[r2SCAN+rVV10] hydrogenated amorphous carbon with 36 atomic percent hydrogen (simulated as C96H54), one Ne atom, at one cell's bottleneck, in a ring of 27 C atoms, centred 1.46 Å from the nearest atom of the undisturbed glass, closest contact Ne to H 1.97 Å (remark: the glass is a bond-switching model): length of the jump through the saddle point = 6.5 Å, max net atomic shift over the hop (glass atoms only) = 0.1 Å, migration energy E_m for that individual jump from its shallower side, computed with coarser settings = 0.76 eV, E_m of that single hop from its lower-energy site (coarser settings) = 0.85 eV
[r2SCAN+rVV10] amorphous SiO2 of ordinary density, built by bond switching, one triplet O2 molecule, at one cell's bottleneck, in a ring of 7 Si and 7 O atoms, centred 2.46 Å from the nearest atom of the undisturbed glass, closest contact O to O 2.52 Å (remark: the glass is a bond-switching model; the search can miss sites where the gas takes an electron or reacts): length of the jump through the saddle point = 4.7 Å, max net atomic shift over the hop (glass atoms only) = 0.2 Å, migration energy E_m for that individual jump from its shallower side, computed with coarser settings = 0.32 eV, E_m of that single hop from its lower-energy site (coarser settings) = 0.32 eV